At the r2SCAN+U level, MgCrF$_{5}$ (C2/c) shows a first-stage gravimetric F$_{2}$ release capacity of 33.3 %.